First-principles data

At the a collision-limit estimate on PBE0-D3(BJ) level, the gas-phase reaction CH4 → CH3 + H (remark: not checked against measurements) shows a log10 of an upper bound on the high-pressure rate constant in s⁻¹ (200 °C) of -29.9, a log10 of an upper bound on the high-pressure rate constant in s⁻¹ (300 °C) of -21.6 and a log10 of an upper bound on the high-pressure rate constant in s⁻¹ (400 °C) of -15.8. At the RPBE//rev-vdW-DF2 level, atomic Cl adsorbed on Ni/Si-terminated NiSi(010) (axes b < a < c) (remark: the same calculation in rev-vdW-DF2 missed its lab check on binding energies) shows a harmonic free energy of adsorption at 10 Pa (200 °C) of -2.20 eV, a harmonic free energy of adsorption at 10 Pa (300 °C) of -2.00 eV and a harmonic free energy of adsorption at 10 Pa (400 °C) of -1.80 eV. At the transition-state theory on optB88-vdW//r²SCAN+rVV10 level, the reaction PhCOOH → C7H5O2* + H* (by O-H scission; PhCOOH = benzoic acid) on clean (110) facet of W (1.13 nm² surface unit cell, gas-phase pressure of 10 Pa) (remark: r2SCAN+rVV10 missed its lab check on sticking probabilities) shows a log10 of the net rate per site in s⁻¹, ignoring competing reactions (150 °C) of 4.4, a log10 of the net rate per site in s⁻¹, ignoring competing reactions (250 °C) of 4.3, a log10 of the net rate per site in s⁻¹, ignoring competing reactions (350 °C) of 4.3 and a log10 of the net rate per site in s⁻¹, ignoring competing reactions (450 °C) of 4.2. According to LAK on r²SCAN geometries, bulk SnO₂ (P42/mnm) in which H substitutes for 2.08 mol% of the O (dopant density 1.1×10²¹ cm⁻³) (periodic dopants in charge state q = 0, undoped lattice parameters from r2SCAN, w/o SOC) (remark: the same calculation in HSE06 missed its lab check) has a computed change in the band gap (undoped host with as many electrons in jellium) of -0.002 eV, a rise of the absorption edge (undoped host with as many electrons in jellium) of 1.446 eV, an optical effective mass (undoped host with as many electrons in jellium) of 0.407 m_e and a unscreened plasma energy (undoped host with as many electrons in jellium) of 1.97 eV. According to ωB97M-V//PBE0-D3(BJ), the gas-phase reaction SiMe3(O2CH) → SiHMe3 + CO2 (remark: not checked against measurements) has an activation enthalpy at 298 K (one step) of 234.9 kJ/mol, a Gibbs energy of activation at 298 K and 1 bar (one step) of 237 kJ/mol, a Gibbs energy of activation at 500 K and 1 bar (one step) of 238 kJ/mol and a Gibbs energy of activation at 700 K and 1 bar (one step) of 240 kJ/mol. At the HSE06 + transition-state theory with r²SCAN prefactors level, H interstitial in low-density amorphous InGaZnO₄ (5.24 g/cm³) (sample-averaged) (remark: a learned potential made the glass; the activation energy is too high, to judge by measurements) shows an activation energy of the defect's diffusivity (charge +1, 100 to 400 °C) of 1.21 eV. At the hybrid DFT (HSE06) level, a peroxo defect of charge +2 arising from hole self-trapping in noncrystalline In-Ga oxide (In:Ga molar ratio 1:5) (in a few-Å radius around an O site at the VB edge, original nearest neighbors Ga 1.84 Å, Ga 1.89 Å, Ga 1.95 Å) (remark: a learned potential made the glass; not checked against measurements, and a related check on crystals missed; one site in one model) shows a transition level below conduction band (+2/0) of 2.00 eV and a transition level above valence band (+2/0) of 1.14 eV. At the TASK level, Ta₂Be in No. 140 (remark: not checked against measurements) shows a Fermi surface area summed over both spins of 24.9 Å⁻², a mean Fermi velocity of 4.76 ×10⁵ m/s and a density of states at the Fermi level of 0.519 states/(eV atom). According to transition-state theory on PBEsol, an Al monomer on Pd(111) (remark: the same calculation in r2SCAN+rVV10 missed its lab check on barriers) has a rate per path of hopping in the easiest direction (25 °C) of 4.7e+09 s⁻¹, a rate per path of hopping in the easiest direction (100 °C) of 1.8e+10 s⁻¹, a rate per path of hopping in the easiest direction (250 °C) of 8.8e+10 s⁻¹ and a rate per path of hopping in the easiest direction (400 °C) of 2.1e+11 s⁻¹. According to ωB97M-V/SMD//B3LYP-D4, Si(OSiH₃)(OH)₂-Cl + OH⁻ (aqueous Si–Cl cleavage, cluster model of residual Cl in SiO₂) (with 3 extra water molecules treated explicitly, 1 mol L⁻¹ etchant, direct pathway involving no adduct) (remark: this method missed its lab check) has a Gibbs energy barrier at 25 °C (largest rise from the reactants or any minimum reached first) of 45.3 kJ/mol and a log10 of the Eyring rate per bond in s⁻¹ (25 °C, 1 mol/L of etchant) of 4.9. At the rev-vdW-DF2 level, the elementary step Ti(NH₂)F₂* → Ti(NH)F₂* + H* at the N/Ti-terminated (100) surface of TiN (remark: this method puts whole depositions too far uphill) shows a reaction energy (each species adsorbed separately) of 0.46 eV. At the r²SCAN ΔSCF on r²SCAN+rVV10 geometries level, a surface O atom (bonded to Si, and to Ta of the adsorbate; 1.1 Å below the adsorbate-free surface's top heavy atom) beside reacted TaCl5 (inserted into a surface Si-O bond) on dried amorphous SiO₂ surface with strained, exposed Si and a free OH density of 1.4 nm⁻² (θ = 0.69 nm⁻²) (remark: its lab check passed, but had no case like this; one small patch, and a learned potential made the glass; the surface is metastable, as it has a lower form; other products may be lower) shows a core-level O 1s binding energy (from the vacuum level of the adsorbate-free surface, calibrated to one measured line) of 537.22 eV, a core-level O 1s binding-energy shift (relative to the substrate's own line) of -0.95 eV, an initial-state part of the O 1s shift (relative to the substrate's own line) of 0.06 eV and a final-state (screening) part of the O 1s shift (relative to the substrate's own line) of -1.01 eV. At the r²SCAN on HSE06 geometries level, the vacancy–hydrogen complex (V_{Ga}–Hᵢ) in beta-gallium sesquioxide (charge -1, spin 1/2, on the Ga site with 4 O at a mean 1.84 Å, about Cs symmetry, nucleus: Ga with 6 O at 1.95 to 2.05 Å, part of the defect, 3.66 Å from the atom with the most spin) (remark: the isotropic part lacks core polarization; in a test radical the isotropic part was over 25% off the all-electron value) shows an isotropic ⁶⁹Ga hyperfine coupling a of -4.13 MHz and an axial ⁶⁹Ga hyperfine coupling b (A∥ = a + 2b) of 0.40 MHz. At the LAK on r²SCAN geometries level, an O atom (bonded to 2 Ga and 1 Zn at 1.82 to 1.96 Å) in amorphous In-Ga-Zn oxide (In:Ga:Zn = 1:4:1) (defect-free, quenched sample 1) (remark: such values missed their lab check; a learned potential made the glass) shows a quadrupole coupling C_Q of ¹⁷O of 4.97 MHz. At the r²SCAN+rVV10 level, the reaction GeH4(g) → GeH3* + H* (dissociative adsorption) at the two atoms of one dimer (bare Si and bare Si) on clean Si(001)-2×1 at an in-plane strain of +1.5% (lateral cell area of 2.44 nm²) shows a zero-point correction to the activation barrier (from the adsorbed state) of -0.03 eV, a zero-point correction to the transition-state energy (relative to the separated reactants) of 0.00 eV, a zero-point correction to the adsorption energy before reaction of 0.03 eV and a zero-point correction to the reaction energy (from the separated reactants to the product) of 0.05 eV. According to r²SCAN on r²SCAN+rVV10 geometries, a surface Hf atom (bonded to 6 O, and to N of the adsorbate; 1.8 Å below the adsorbate-free surface's top heavy atom; one of 2 alike) beside the adsorbed product of the step O-H* + HfCp(NMe2)3 → O-Hf(NMe2)3* + CpH on hydroxylated monoclinic HfO₂(1̄11) surface (2.3 terminal OH/nm², 2.3 bridging OH/nm²) (θ = 0.76 nm⁻²) (remark: the product may have lower forms) has a Bader charge of Hf (ground state) of 2.64 e, a Bader charge of Hf (with the core hole, counting its charge) of 2.76 e and a range of the initial-state Hf 4f7/2 shifts over the like atoms (highest less lowest) of 0.08 eV.